| crystal | symmetry | system | method | remark | result |
|---|---|---|---|---|---|
| Pt5MoV4 | P4/mmm | gold-for-platinum substitution (site 2 of 3), x_Au = 20% | HSE06 hybrid DFT | - | density of states within about 0.4 eV of the Fermi level 0.517 states/eV per atom |
| RuCa6O8 | Fm-3m | iron-for-ruthenium substitution, 1-in-4 replacement | DFT (PBEsol) | - | density of states within about 0.4 eV of the Fermi level 0.207 states/eV per atom; spin polarisation near the Fermi level -86.95 %; net spin moment of the cell 12 μB; largest spin moment on one atom 3.898 μB |
| SnGa2Ag9 | P4/mmm | palladium-for-silver substitution (site 2 of 4), 1-in-18 replacement | DFT (PBEsol) | doubtful | density of states within about 0.4 eV of the Fermi level 0.339 states/eV per atom |
| CsCl-type CaPd | Pm-3m | neutral N interstitial, 32-atom cell | SG4 | - | density of states within about 0.4 eV of the Fermi level 0.383 states/eV per atom |
| Nb3TaS8 | R-3m | - | HSE06+D3(BJ) | - | density of states within about 0.4 eV of the Fermi level 0.434 states/eV per atom |
| MoZnN2 | P63mc | neutral zinc-on-molybdenum antisite defect, supercell size: 32 atoms | DFT (PBEsol) | - | density of states within about 0.4 eV of the Fermi level 0.220 states/eV per atom |
| NbZr3HfN5 | R3m | neutral boron interstitial, supercell size: 30 atoms | r2SCAN+D3(BJ)-ATM | - | density of states within about 0.4 eV of the Fermi level 0.293 states/eV per atom |
| Ni2Al9 | P21/c | neutral Al-on-Ni antisite, 44-atom cell | DFT-LDA | - | density of states within about 0.4 eV of the Fermi level 0.343 states/eV per atom |
| ZnRh3La2 | R-3m | neutral lanthanum-on-rhodium antisite defect, supercell size: 24 atoms | r2SCAN+rVV10+SOC | - | density of states within about 0.4 eV of the Fermi level 0.539 states/eV per atom |
| Co3ReCu2Si3 | Amm2 | - | DFT (PBEsol) | doubtful: the cell isn't fully relaxed | density of states within about 0.4 eV of the Fermi level 0.650 states/eV per atom; energy of mixing from ReCoSi and CuCoSi in the P-62m structure 16.67 meV/atom |
| Ru3MoGe4 | R3 | - | LAK | - | density of states within about 0.4 eV of the Fermi level 0.582 states/eV per atom |
| Ni | Fm-3m | substitutional antimony dopant, 1-in-27 replacement | HSE06 hybrid DFT | doubtful: the cells may be in different spin or electronic states, so their differences needn't come from the stated change | density of states within about 0.4 eV of the Fermi level 0.317 states/eV per atom; spin polarisation near the Fermi level -18.82 %; net spin moment of the cell 23.25 μB; largest spin moment on one atom 1.113 μB |
| HfBaAs2 | R-3m | neutral hafnium-on-barium antisite defect, supercell size: 28 atoms | r2SCAN+SOC | - | density of states within about 0.4 eV of the Fermi level 0.254 states/eV per atom |
| NiWTi2 | P4/mmm | - | r2SCAN meta-GGA | - | density of states within about 0.4 eV of the Fermi level 0.881 states/eV per atom |
| NbW3S6Te2 | P3m1 | Cl substituting for S (site 2 of 6), 1 in 18 | HSE06+D3(BJ) | - | density of states within about 0.4 eV of the Fermi level 0.129 states/eV per atom |
| V2CuNi5 | Cmmm | - | TM | - | density of states within about 0.4 eV of the Fermi level 0.805 states/eV per atom |
| ZnRh3Ca2 | R-3m | lithium-for-zinc substitution, 1-in-4 replacement | vdW-DF3-opt2 | - | density of states within about 0.4 eV of the Fermi level 0.907 states/eV per atom |
| InRu3Nb2 | P4/mmm | neutral ruthenium-on-indium antisite defect, supercell size: 24 atoms | rev-vdW-DF2 | - | density of states within about 0.4 eV of the Fermi level 0.900 states/eV per atom |
| Cu5Sc | F-43m | - | HSE06 hybrid DFT | - | density of states within about 0.4 eV of the Fermi level 0.425 states/eV per atom |
| Cr | Pm-3n | - | optB86b-vdW | - | density of states within about 0.4 eV of the Fermi level 0.848 states/eV per atom |
| Sn7BeRu4 | Cm | dopants close together | r2SCAN meta-GGA | - | density of states within about 0.4 eV of the Fermi level 0.547 states/eV per atom |
| SnZrHf2Se8 | P2/m | phosphorus-for-selenium substitution (site 2 of 4), 1-in-16 replacement | HSE06+D3(BJ) | - | density of states within about 0.4 eV of the Fermi level 0.242 states/eV per atom |
| In4Sr2Ba3 | P-3m1 | hafnium-for-strontium substitution, 1-in-8 replacement | HSE06 hybrid DFT | - | density of states within about 0.4 eV of the Fermi level 0.591 states/eV per atom |
| Co2AuSi4 | R-3m | - | rev-vdW-DF2 | - | density of states within about 0.4 eV of the Fermi level 0.399 states/eV per atom |